compound, space group, system, theory, remark, result
SiO2 on 4H-SiC(11-20), -, O atom (bonded to 2 Si at 1.64 to 1.65 Å with an angle of 139°; 2.1 Å from the defect's centre; 1.1 Å into the amorphous SiO2 from the interface) at a Si vacancy (charge -2; 0.7 Å into the 4H-SiC from the interface) in a stack, PBEsol ΔSCF on HSE06 geometries, atoms' shifts narrowly missed their lab check; one small model of the interface; atoms move off their sites; not converged with the cell's size, "O 1s CLS vs. mean BE inside defect-free a-SiO2 -1.40 eV; O 1s ΔBE (initial-state part, ref. mean BE inside a-SiO2 without the defect) -0.63 eV; core-hole relaxation contribution to the O 1s chemical shift vs. the defect-free a-SiO2 interior average -0.77 eV"
pristine (100) facet of Cu, -, "ordered monolayer of the carboxylic acid C7HF5O2 (R-COOH → RCOO* + ½ H2, R = pentafluorophenyl), 3.94 molecules/nm², 2 per cell", rev-vdW-DF2, not checked against measurements, energy of reaction per attached molecule starting from the unfunctionalised substrate and the gas (negative if downhill) -1.38 eV; area-normalised energy of reaction between the uncoated substrate and the vapour (negative when exothermic) -5.5 eV/nm²; Φ_bare 4.82 eV
hydrogen-passivated germanium (111) surface, -, "reaction CH3(g) + H* → CH4(g) (abstraction by a radical) at a surface Ge atom, surface cell area 1.25 nm²", r2SCAN+rVV10, this method missed its lab check on barriers; its electronic state is in doubt; no saddle was found, overall kinetic barrier for reaction and desorption (largest cumulative climb between any state and a later one) 0.09 eV
zinc blende CdTe, -, "Re_Cd, overall spin moment 0 μB when the defect charge is +1, 1 μB when it is 0, metastable arrangement when it is 0", DD-r2SCAN + one-dimensional multiphonon theory with HSE06 coupling, "a lower electronic state was found; from an extrapolated curve; other routes probably dominate; such values missed their lab check badly, and real capture can be far faster", "electron trapping cross-section at 300 K, direct multiphonon mechanism, trap charge +1 before capture 2e-16 cm²"
Cr-substituted wurtzite GaN (4.17% cation-site substitution), -, "zero external stress, single Ga46Cr2N48 SQS cell, lowest-lying free (unconstrained) switching path found, 48-f.u. cell", HSE06 on r2SCAN+rVV10 geometries, not checked against measurements, "energy barrier to polarisation reversal, ΔEb 102.4 meV per formula unit"
HfF4(100), -, "ligand transfer F* + AlCl(CH3)2 → CH3* + AlFCl(CH3), which hands CH3 to a top Hf atom (originally bonded to 6 F; already with 2 CH3 in place of as many F), surface unit cell of 1.52 nm²", HSE06-D3(BJ)//r2SCAN+rVV10, not checked against measurements; other bonds change too, "ΔE from separated reactants to adsorbed products, prior to desorption -0.52 eV"
monoclinic HfO2, -, "Ca_Hf-F_i associate, charge -3, atom: O with 3 Hf at 1.98 to 2.87 Å, 1 Ca at 2.32 Å, 1 F at 2.37 Å and 1 O at 2.41 Å, 2.3 Å from the defect", PBEsol ΔSCF on r2SCAN geometries, such values missed their lab check, O 1s core-level shift relative to the same site in the perfect crystal -1.43 eV; O 1s binding energy minus its site-averaged value in the defect-free lattice -1.66 eV
protonolysis reaction WOF3I(g) + HI(g) → WOF2I2(g) + HF(g), -, -, ωB97X-D3(BJ), -, "singlet TS entropy relative to isolated reactants (T = 298 K, p = 1 bar) -157.9 J/(mol K); zero-point energy correction to the activation enthalpy from separated reactants (singlet pathway) 0.1 kJ mol⁻¹"
otherwise H-passivated Si(001)-(2×1) surface, -, "band of the Si-Cl stretch of Cl bonded to Si (one mode per cell) at the reacting site before the step Cl* + H* → HCl(g) (with both atoms from the first of two neighbouring top atoms that aren't dimerised (SiH-Cl and GeH-H); each site atom also has an outer H), 2.4 nm² supercell", r2SCAN+rVV10, not checked against measurements, out-of-plane IR intensity per cell 24 km/mol
"gallium zinc oxide (amorphous, 1 Ga per 2 Zn)", -, O vacancy holding one H (charge +1), r2SCAN, not checked against measurements; a learned potential made the glass; with the core hole its sign may differ; some sites include a lasting rearrangement of the glass, "1σ scatter of initial-state O 1s core-level binding-energy shifts over 21 sites, each averaged over the O within 4 Å of the defect, with respect to the same atoms in the defect-free structure 0.12 eV"
reaction Ru(dmpd)2* + H* → Ru(dmpd)* + Hdmpd* on Ru(0001) precovered with 5.0 H per nm², -, "1.59 nm² cell, Hdmpd: 2,4-dimethyl-1,3-pentadiene, dmpd: 2,4-dimethylpentadienyl", RPBE//rev-vdW-DF2, "the search may have missed a lower arrangement of the layer; the clean surface's value is doubtful; the clean surface was searched harder than the layer; only an estimate, as no saddle converged; the clean surface's cell may differ in width", "TS energy shift, covered minus clean surface, gas-referenced 0.38 eV"
gaseous W(tBu)F5, -, name: (tert-butyl)pentafluorotungsten, binary-encounter-Bethe (BEB) theory on G0W0 levels//ωB97X-D3(BJ), not checked against measurements, 12 eV total electron ionisation (EI) cross-section 0.141 Å²; 15 eV total electron ionisation (EI) cross-section 0.986 Å²; 20 eV total electron ionisation (EI) cross-section 4.76 Å²; 30 eV total electron ionisation (EI) cross-section 11.5 Å²; 50 eV total electron ionisation (EI) cross-section 18.0 Å²; 70 eV total electron ionisation (EI) cross-section 20.3 Å²
equilibrium [Cr(H2O)6]³⁺ + C10H12N2O8⁴⁻ ⇌ [Cr(C10H12N2O8)]⁻ + 6 H2O in aqueous solution, -, "ligand, in any protonation state: ethylenediaminetetraacetate", LC-ωPBE-D3(BJ)/SMD//B3LYP-D4 with no outer waters, the same calculation in ωB97M-V/SMD missed its lab check; the method's mean absolute error on like measurements is 10.4 log units, decadic logarithm of the complexation constant at 25 °C 74.9
Ti2N (titanium nitride), No. 136, interstitial vanadium diffusion, PBEsol on r2SCAN geometries, not checked against measurements, energy barrier for migration parallel to [001] 0.34 eV; 3D migration barrier 1.24 eV; highest saddle-point energy along the V diffusion path relative to bulk V 4.85 eV
"GaN(0001) partially Cl-terminated, 3 Cl to every 4 top-layer Ga", -, "one impact of a neutral 25 eV Ar atom, normal incidence, aimed at a point 0.1 Å from the middle of the widest gap between the top atoms, trajectory passing 0.89 Å from Ga 0.1 Å below the top and 0.96 Å from N 0.7 Å below the top, slab at 0 K, depth measured down from the host's highest atom, negative above it", r2SCAN molecular dynamics, "one trajectory, not a mean", projectile KE after 1.2 fs 25.03 eV; projectile KE after 7.1 fs 24.92 eV; projectile KE after 13 fs 24.20 eV; projectile KE after 19.1 fs 22.12 eV; projectile KE after 25.6 fs 19.24 eV; projectile KE after 32.5 fs 16.53 eV
Ruddlesden-Popper Sr5Ti4O13 with 1 La for Sr and 1 Na for Sr in 2 formula units, -, "lowest arrangement found, stress-free, space group P1, the ideal Ruddlesden-Popper cell's axes a ≤ b, single domain at 0 K and fixed strain", r2SCAN+rVV10 with PBEsol's Born charges and ε∞, "this method missed its lab check; a very soft mode makes the permittivity uncertain along one axis; functionals disagree on whether it's polar; the cell is polar, so this may be a frozen ferroelectric's response", lowest principal static dielectric constant 28.2; median eigenvalue of the static permittivity tensor εs 183; largest eigenvalue of the static dielectric tensor 221
Si2CN4, No. 41, Nb_C, r2SCAN, the spin is unsure, "on-site magnetic moment of Nb in the +2 charge state, integrated over the PAW sphere -0.19 μB; on-site magnetic moment of Nb in the 0 charge state, integrated over the PAW sphere 0.07 μB; on-site magnetic moment of Nb in the -2 charge state, integrated over the PAW sphere 0.05 μB"
bare Co(0001), -, "surface Co atom (bonded to 9 Co, and to N of the adsorbate; 0.2 Å above the adsorbate-free surface's top heavy atom; one of 3 alike) beside adsorbed atomic N, coverage 1.19 per nm²", r2SCAN ΔSCF on r2SCAN+rVV10 geometries, about the mean of a spin-split line, Co 2p3/2 core-level shift with respect to the substrate line 0.11 eV; initial-state contribution to the Co 2p3/2 core-level shift relative to the substrate peak 0.17 eV; final-state contribution to the Co 2p3/2 core-level shift relative to the substrate peak -0.06 eV
Sn at the Σ3 (111)[1-10] symmetric tilt grain boundary (coherent twin) in fcc Ir, -, "substituting for Ir, 1.3 solute atoms per nm²", LAK + Landauer transport, the same calculation in r2SCAN missed its lab check on pure metals' clean boundaries; may not be converged, ΔRA relative to the clean boundary 0.105 fΩ m²; specific resistance 0.205 fΩ m²; mean electron reflectance 27.6 %; Landauer conductance per unit area 1.347 ×10¹⁵ S/m²
"indium zinc oxide (amorphous, 5 In per 1 Zn)", -, "In atom (bonded to 6 O at 2.13 to 2.33 Å), sample 4, generated by quenching, no defect introduced", r2SCAN, "such values missed their lab check, which had only other elements; a learned potential made the glass", C_Q (e²qQ/h) of ¹¹⁵In 136 MHz; η (EFG) 0.72
the gas-phase oxidative addition RhCl(CO) + H2S → RhH(SH)Cl(CO), -, -, ωB97M-V//ωB97X-D3(BJ), this method missed its lab check on activation energies, activation enthalpy at 298 K relative to the separated reactants on the triplet surface 38.3 kJ mol⁻¹
single adsorbed Mg atom on θ-TaN(0001) bearing a full NH layer at the next N positions, -, -, RPBE, the same calculation in r2SCAN+rVV10 missed its lab check on barriers; an idealized termination, lowest hopping diffusion barrier 0.574 eV
clean MgO(100), -, "N atom (bonded to 2 C and W, and to Mg of the surface; one of 2 alike) of intact adsorbed W(NtBu)2(NMe2)2, surface coverage 0.57 nm⁻²", r2SCAN ΔSCF on r2SCAN+rVV10 geometries, "its lab check passed, but had no case like this", BE(N 1s) relative to E_vac of the surface prior to adsorption (single-line experimental calibration) 402.40 eV
outward hopping of atomic F at the Rh(100) facet, -, "F coverage 10.4 atoms/nm² (6 per cell), most weakly bound atom moving from its most stable subsurface site (depth ≤ 2.15 Å) to its most stable surface site, the rest staying adsorbed", BEEF-vdW on rescaled rev-vdW-DF2 geometries, "not checked against measurements; metastable, as a structure with another adatom moved lies lower; the saddle leads to a state with another adatom moved; not the effective barrier, as the route passes a lower minimum that would trap the atom", "energy of the saddle point relative to the starting site, without zero-point energy -0.01 eV"
"MoCl4* on CO-precovered Mo(110), 10.7 CO nm⁻²", -, 1.12 nm² surface supercell, RPBE//rev-vdW-DF2, the same calculation in rev-vdW-DF2 missed its lab check on clean surfaces; it may split as it lands; a ligand has nearly left the adsorbed molecule; an adsorbed state may be short-lived; it binds differently on the clean surface, adsorption energy difference from the bare surface (positive if weaker) 4.75 eV
amorphous InGaZnO_x (In/Ga/Zn molar ratio 4/1/1), -, "O atom (bonded to 1 In, 1 Ga and 1 Zn; 3.22 Å from the defect) at an O vacancy holding two H (charge 0; as two H on metals; the missing O was bonded to 3 In and 1 Zn; nearest metals In at 2.2 Å, Zn at 2.2 Å, In at 2.3 Å, In at 2.5 Å and Ga at 3.2 Å)", r2SCAN, not checked against measurements; a learned potential made the glass; with the core hole its sign may differ, initial-state O 1s binding energy relative to the average for oxygen in the defect-free film 0.37 eV; initial-state ΔBE(O 1s) vs. the same atom without the defect 0.07 eV
anion-doped polar o-HfO2 with 3.12% of the anion sites occupied by N and 1.56% of the O sites vacant as charge compensation, -, "Hf32O61N2 supercell of a (111) film at -2% biaxial strain, uniform switching path through the tetragonal structure", PBEsol, not checked against measurements; the tetragonal structure is distorted, "energy barrier to polarisation reversal, ΔEb 56.5 meV per formula unit; energy of the switched state relative to the initial state, with the dopant sites unchanged 27.6 meV per formula unit; half the switched polarization along c 53.2 μC/cm²"
gas-phase silylation Ti(N(CH3)2)2Cl2 + Si2H6 → Ti(N(CH3)2)(SiH3)Cl2 + SiH3N(CH3)2, -, -, r2SCAN-D4//ωB97X-D3(BJ), not checked against measurements, "ΔH‡ (298 K, singlet path, vs. separated reactants) 103.2 kJ mol⁻¹"
adsorbed Al(CH3)2Cl on the Al-terminated ZrAl3(110) slab in the D0₂₃ structure, -, -, r2SCAN+rVV10//rev-vdW-DF2, "the same calculation in rev-vdW-DF2 missed its lab check on binding energies; some starts fell apart, so it may be short-lived", Gibbs free energy change on adsorption (harmonic) at 200 °C and 10 Pa -0.25 eV; Gibbs free energy change on adsorption (harmonic) at 300 °C and 10 Pa 0.03 eV; Gibbs free energy change on adsorption (harmonic) at 400 °C and 10 Pa 0.30 eV
vacancy on the Ga site near the interface of Al2SiO5 and GaN (0001), -, "d = 3.5 Å from interface 1 into GaN, (0001) Ga-face of GaN abutting Al2SiO5, NN: 4 N", HISS, one site in one model; the same calculation in HSE06 missed its lab check, "spacing of the (q/q−1) and (q+1/q) charge transition levels, U_eff = ε(q/q−1) − ε(q+1/q), at q = -1 0.31 eV; spacing of the (q/q−1) and (q+1/q) charge transition levels, U_eff = ε(q/q−1) − ε(q+1/q), at q = -2 0.56 eV"
pristine (111) facet of Pd, -, "ordered monolayer of the phosphonic acid C4H11O3P (R-PO(OH)2 → RPO3H* + ½ H2, R = butyl), 5.09 molecules/nm², 1 per cell", rev-vdW-DF2, r2SCAN+rVV10's magnetism here may be an artefact, N_gauche in the tails 0 per cell; ⟨N_bonds⟩ (molecule–surface) 2 per molecule; average O(molecule)–Pd(surface) bond distance 2.14 Å
(101) surface of α-cristobalite SiO2 with 4.9 Q³ silanols per nm², -, "reaction O-Al(NMe2)2* + NH3 → O-Al(NH2)(NMe2)* + HNMe2 (co-reactant's ligand exchange; following O-H* + Al(NMe2)3 → O-Al(NMe2)2* + HNMe2; the grafted Al is bonded to one O and one OH of the surface), 1.63 nm² surface cell", r2SCAN+rVV10, not checked against measurements; includes a rearrangement of the surface, E(pre-reaction complex) − E(surface) − E(gas-phase reactant) -0.92 eV